First-principles data

| Crystal | Symmetry | System | Functional | Remark | Result | experiment |
|---|---|---|---|---|---|---|
| AlH(CH3) on Al/Ni-terminated NiAl(110) with 7.5 preadsorbed CH3 per nm² | - | 0.94 nm² cell | rev-vdW-DF2 | the layer rearranges into a lower form than its reference | shortest Al–Ni bond length between adsorbate and surface 2.35 Å; shortest bond between an Al atom of the adsorbate and an Al atom of the surface 2.71 Å; shortest H–Ni bond length between adsorbate and surface 1.54 Å; adsorbate Al–C bond length 1.97 Å; adsorbate C–H bond length 1.10 Å; adsorbate Al–H bond length 1.84 Å | - |
| gaseous phenol | - | - | binary-encounter-Bethe (BEB) theory on G0W0 levels//ωB97X-D3(BJ) | this method missed its lab check | maximum of the total ionization cross section σ_ion(E) for electron collisions 15.7 Å² | - |
| Mo2C | Pbcn, orthorhombic | interstitial O (O_i) diffusion, in the slowest direction, along [100] | PBEsol + harmonic transition-state theory on rescaled r2SCAN geometries and vibrations | not checked against measurements; the lowest interstitial has a host atom off its site, which may take a high barrier to reach; in the undisturbed crystal it would dissolve less, bind to vacancies more strongly and perhaps move faster; most of the impurity would be trapped at vacancies, so a measured diffusivity would be lower; reaching this path from the most stable site may cost more | log₁₀[D(100 °C)/(m² s⁻¹)] -33.7; log₁₀[D(400 °C)/(m² s⁻¹)] -21.6; log₁₀[D(800 °C)/(m² s⁻¹)] -16.0; apparent activation energy of the diffusion coefficient at 400 °C 2.01 eV; log₁₀[D₀/(m² s⁻¹)] at 400 °C -6.6 | - |
| RhSi | Pnma | - | RPBE on r2SCAN geometries | - | formation energy from the elements -0.79 eV per atom | RhSi (P213): formation enthalpy -122.17 kJ/mol |
| a-GaZnO (Ga:Zn = 1:2) | - | O atom (of a hydroxyl; neighbours Ga at 1.90 Å (which has 4 O), Ga at 2.24 Å (5 O), Zn at 2.28 Å (4 O); H at 0.979 Å; 0.98 Å from the defect) at interstitial H (charge +1; as a hydroxyl; nearest metals Ga at 2.4 Å, Zn at 2.5 Å, Zn at 2.5 Å, Zn at 2.7 Å and Zn at 2.7 Å) | r2SCAN with half a core hole | such values missed their lab check; a learned potential made the glass; includes a lasting rearrangement of the glass | E_onset(with defect) − E_onset(without defect) for the same atom's O K-edge absorption 2.06 eV; defect-induced shift of the same atom's O K-edge absorption centroid 1.33 eV | - |
| bare Co(0001) slab | - | adsorbed product of the step O2 → O* + O* (O2 dissociates at its O-O bond), coverage 1.19 per nm² | r2SCAN on r2SCAN+rVV10 geometries | the product may have lower forms | adsorbate-modified work function 5.35 eV | - |
| bilayer of a-Hf0.5Zr0.5O2 on top of a-SiO2 | - | O atom (bonded to 1 Zr at 1.90 Å and 1 Hf at 1.96 Å with an angle of 155°; 3.6 Å from the defect's centre; 1.3 Å into the amorphous Hf0.5Zr0.5O2 from the interface) at an O vacancy (charge 0; 2.7 Å into the amorphous Hf0.5Zr0.5O2 from the interface) in a stack | HSE06 ΔSCF | atoms' shifts narrowly missed their lab check; one small model of the interface | ΔE_B(O 1s) relative to the same atom in the defect-free system 0.22 eV | - |
| α-cristobalite SiO2(101) slab bearing 4.9 single silanols (≡Si-OH) per square nanometer of surface | - | band of the O-H stretch of weakly hydrogen-bonded OH bonded to Si (the higher in wavenumber of 2 such; 2 modes per cell) at the reacting site before the step Hf-O-H* + HfCl4 → Hf-O-HfCl3* + HCl (earlier: HfCl4 binds at O-H and loses Cl as HCl, then H2O replaces the grafted group's Cl with OH, releasing HCl (three times)), 1.6 nm² cell | r2SCAN+rVV10 | such values missed their lab check in r2SCAN+rVV10 | lower end of the band's harmonic frequency range 3747 cm-1; harmonic wavenumber of the highest mode in the band 3777 cm-1; harmonic IR band position for out-of-plane polarization 3750 cm-1; ν̃_harm for in-plane polarised light 3763 cm-1 | - |
| zinc-blende GaP | F-43m, cubic | H_i-N_P complex, charge 0, C3v symmetry, local vibrational mode: the 2nd highest of 4, a bend or wag of H across its bond to N, 2-fold degenerate | HSE06 at r2SCAN's lattice | - | harmonic mode frequency ω (64-site supercell, Brillouin zone sampled at one point) 979 cm-1 | - |
| surface reaction SiHCl3(ad) → SiCl3(ad) + H(ad) on the Si termination of C54-TiSi2(111) in the presence of 5.9 preadsorbed I atoms per nm² | - | 1.36 nm² cell | harmonic transition-state theory on RPBE//rev-vdW-DF2 | the layer has a lower arrangement that the search missed; the barrier may be too high, as the path starts above the reactants' lowest state; the surface itself rearranges; the layer rearranges into a higher form than its reference, and a lower one may exist; may be too fast, as any rise to the separated fragments isn't counted | log₁₀ of the reaction probability per gas-surface collision at 300 °C, without blocking by the layer -31.2 | - |
| RuAl | Pm-3m, cubic | Sb diffusion via vacancies, on Al's site, paired with a vacancy of Al | RPBE on r2SCAN geometries | not checked against measurements; a structure wasn't relaxed in its final electronic state; activation energies built on it missed their lab check | migration energy for three-dimensional diffusion 3.04 eV; E_saddle,max (solute hops) − E_min (solute–vacancy pair) 3.04 eV | - |
| [Pt(SO4)2(H2O)2]²⁻ in aqueous solution | - | square planar, singlet, ligand bound by 2 sulfuryl O; ligand, in any protonation state: sulfate | B3LYP-D4/C-PCM with no outer waters | - | Pt–O(sulphuryl) bond length 2.024 Å; Pt–O(H2O) bond length 2.065 Å | - |
| amorphous HfO2 with 6.7 OH per nm² | - | Al atom (in CH4AlO; bonded to O and C, and to 2 O of the surface) of the adsorbed product of the step O-AlMe2* + H2O → O-AlMe(OH)* + CH4 (earlier: AlMe3 monomer binds at O-H and loses Me as CH4), coverage 0.84 per nm² | HSE06 ΔSCF on r2SCAN+rVV10 geometries | its lab check passed, but had no case like this; one small patch, and a learned potential made the glass; its calibration, in a metal, may not carry over; the product may have lower forms | Al 2p3/2 binding energy (referenced to the vacuum level of the adsorbate-free surface, calibrated to one measured line) 78.27 eV | - |
| hydroxylated monoclinic ZrO2(-111), with 4.5 bridging OH per nm² | - | C atom (bonded to O, and to Zr of the surface) of intact adsorbed CO, coverage 0.75 per nm² | r2SCAN on r2SCAN+rVV10 geometries | less sure, as electrons probably drifted into a level that the hole pulls down | net Bader charge of the core-ionized carbon atom, core-hole charge included 0.72 e; gain in QTAIM electron population of the adsorbate due to the core hole (exaggerates the charge transfer) 0.69 | - |
| HfO2/SiO2/strained-Si0.5Ge0.5(001) stack (Si in-plane lattice parameter) | - | Si atom (bonded to 3 O at 1.62 to 1.67 Å and 1 Si at 2.50 Å; 1.4 Å from the defect's centre; 2.4 Å into the amorphous SiO2 from the Si0.5Ge0.5/SiO2 interface at the channel's upper face) at an O vacancy (charge 0; 2.3 Å into the amorphous SiO2 from the Si0.5Ge0.5/SiO2 interface at the channel's upper face) in a stack | HSE06 ΔSCF | atoms' shifts narrowly missed their lab check; one small model of the interface; the alloy is an ordered stand-in; the frozen core made Si's shifts 12% too large in test molecules | ΔE_B(Si 2p) relative to the same atom in the defect-free system -0.68 eV | - |
| zinc-blende GaAs | F-43m, cubic | interstitial Ag (Ag_i) diffusion, path: the lowest for long-range travel, charge +1 | GGA-PBEsol | - | activation energy for migration 0.28 eV | - |
| a-GaZnO (Ga:Zn = 1:5) | - | Zn atom (bonded to 4 O; 3.12 Å from the defect) at an O vacancy (charge 0; the missing O was bonded to 2 Ga and 1 Zn; nearest metals Ga at 1.3 Å, Ga at 1.5 Å, Zn at 2.6 Å, Zn at 3.1 Å and Zn at 3.1 Å) | LAK on r2SCAN geometries | such values missed their lab check; a learned potential made the glass | ⁶⁷Zn quadrupole coupling C_Q (eQV_zz/h) -19.8 MHz | - |
| body-centered cubic Nb | - | vacancy-mediated Sn diffusion on the Nb sublattice, path: the lowest for long-range travel | GGA-PBEsol | an unconfirmed saddle | activation energy for migration 0.78 eV | - |
| 4H-SiC | P63mc | Ta on C's site, 4H polytype, quasi-cubic (k) C site, charge +1, Ta relaxed off the site | r2SCAN + T-matrix | not checked against measurements; the defect's scattering is probably a little low; a charged defect's resonance can depend on the cell's size | frequency of the lowest phonon-scattering resonance, sharp or broad, determined from scattering phase shifts 3.4 THz | - |
| h-BN | - | V_B-Si_B complex, at the measured lattice, charge -3, spin 1/2, about C1 symmetry, nucleus: N with 2 B at 1.38 to 1.39 Å, 2.56 Å from the atom with the most spin | DD-PBE0 on HSE06 geometries | - | a_iso(¹⁴N) 7.68 MHz; ¹⁴N anisotropic hyperfine constant b (A∥ = a + 2b) 0.95 MHz; ¹⁴N quadrupole coupling constant e²qQ/h -2.29 MHz; integrated spin magnetization in the atom's Voronoi volume 0.021 electrons | - |
| polar orthorhombic (Pca21) Hf0.75Zr0.25O2 with Ca on 6.25% of the cation sites and compensating vacancies on 3.12% of the O sites | - | stress-free, one quasi-random Hf23Zr7Ca2O62 cell, uniform polarization reversal with the polar and spacer layers swapping roles | HSE06 on r2SCAN+rVV10 geometries | - | calculated energy band gap (at the transition state) 5.25 eV | - |
| amorphous In-Zn oxide (In:Zn = 1:2) | - | O atom (bonded to 2 In and 2 Zn; 2.77 Å from the defect) at an O vacancy holding two H (charge 0; as two H on metals; the missing O was bonded to 1 In and 3 Zn; nearest metals Zn at 1.9 Å, Zn at 2.0 Å, In at 2.1 Å, Zn at 2.7 Å and Zn at 2.9 Å) | HSE06 on r2SCAN geometries | such values missed their lab check; a learned potential made the glass; the sign means little, as η is near 1 | oxygen-17 quadrupolar coupling C_Q 2.88 MHz | - |
| interstitial O in amorphous In-Ga-Zn oxide (In:Ga:Zn = 1:3:6) | - | at a site where it rests at charge 0 as a peroxide ion, with O bonded to Zn at 1.92 Å, Zn at 1.95 Å, Zn at 2.24 Å, and O bonded to Zn at 1.98 Å, Zn at 2.10 Å, Fermi level at the conduction band minimum, against ½O2 | HSE06 | a learned potential made the glass; not checked against measurements, and a related check on crystals missed; a single hole may be bound too weakly; one site in one model; includes a lasting rearrangement of the glass | defect formation energy, q = -1 -0.31 eV | - |
| ordered Hf0.5Zr0.5O2 | Pc, monoclinic | S_O defect, polar orthorhombic phase, Hf and Zr in alternate (001) planes, charge -1, spin 1/2, on the O site with 1 Hf and 2 Zr at a mean 2.11 Å, about C1 symmetry, nucleus: Zr with 7 O at 2.09 to 2.22 Å, 3.19 Å from the atom with the most spin | r2SCAN on HSE06 geometries | not checked against measurements | ⁹¹Zr quadrupole coupling constant C_Q 11.9 MHz | - |
| the aqueous cleavage of the Al-N bond of Al(NH2)2(NH3)-NHAl(NH2)2(NH3) (a cluster model of AlN) by water | - | 3 further explicit waters, in pure water, hydrolysis | ωB97M-V/C-PCM//B3LYP-D4 | this method missed its lab check; includes the metal's uptake of water; the metal may hold too few waters; forms with a further bridge, which can be much lower, were left out | Gibbs free energy of the reactant complex relative to the separated reactants at 25 °C -169.5 kJ/mol; ΔG‡ (Al–N cleavage, 25 °C, vs. separated reactants) -138.0 kJ/mol; relative Gibbs energy of the post-reaction complex (25 °C, separated reactants as zero) -192.9 kJ/mol | - |
| O_Te + O_Te defect pair, side by side in one Te plane, in free-standing 1L 2H-MoTe2 | - | - | rev-vdW-DF2 | - | stable charge state at midgap Fermi level 0.00 e | - |
| gaseous Y(EtCp)2 | - | name: bis(ethylcyclopentadienyl)yttrium | binary-encounter-Bethe (BEB) theory on G0W0 levels//ωB97X-D3(BJ) | not checked against measurements | electron-impact TICS at 8 eV 1.90 Å²; electron-impact TICS at 10 eV 3.89 Å²; electron-impact TICS at 12 eV 6.00 Å²; electron-impact TICS at 15 eV 10.7 Å²; electron-impact TICS at 20 eV 19.4 Å²; electron-impact TICS at 30 eV 31.6 Å² | - |
| Ru(0001), with a quarter layer of O in hcp hollows (2×2) | - | C atom (in C2H6N; bonded to 3 H and N; C-N 1.46 Å) of the adsorbed product of the step Ti(NMe2)4 → Ti(NMe2)3* + NMe2*, coverage 0.99 per nm² | PBEsol ΔSCF on r2SCAN+rVV10 geometries | not checked against measurements; the product may have lower forms | core-level C 1s binding-energy shift (relative to C bonded to 3 H and N in gaseous Ti(NMe2)4, a mean over 8 such atoms, after adding the adsorbate-free surface's work function) -0.06 eV | - |
| one adsorbed titanium atom at a step with a triangular microfacet (B type) on the (111) surface of copper | - | - | RPBE | the same calculation in r2SCAN+rVV10 missed its lab check on metal adatoms | atomic adsorption energy at the ascending step edge, relative to the free atom (negative if bound) -3.787 eV | - |
| ScAl | Pm-3m | K on Al's site, rich limits set by the pure elements or spontaneous vacancies, ignoring other compounds | RPBE on r2SCAN geometries | not checked against measurements | defect formation energy of dissolved K, Sc-rich chemical potentials, bulk K reference 3.50 eV; defect formation energy of dissolved K, Al-rich chemical potentials, bulk K reference 4.36 eV | - |
| CaF2 | Fm-3m, cubic | Bi_Ca defect | G₀W₀@r2SCAN + r2SCAN relaxation energies | spin-orbit coupling matters here, and is left out; the host's gap may be too narrow; not converged with the cell's size; not checked against measurements | (-1/+1) charge transition level above the VBM 8.53 eV; (-2/-1) charge transition level above the VBM 9.08 eV | - |
| a-InZnO (In:Zn = 5:1) | - | In atom (neighbours O at 2.10, 2.16, 2.16, 2.21, 2.22 and 2.35 Å; nearest metal In at 2.95 Å; 2.31 Å from the defect) at an O vacancy (charge +2; the missing O was bonded to 4 In; nearest metals In at 2.3 Å, In at 2.7 Å, In at 2.7 Å, In at 2.9 Å and In at 3.5 Å) | r2SCAN ΔSCF | not checked against measurements; a learned potential made the glass; includes a lasting rearrangement of the glass; without the cell's charged background, about 0.2 eV higher per unit of positive charge | XPS chemical shift ΔE_b of the In 3d level relative to its mean in the defect-free film 0.03 eV | - |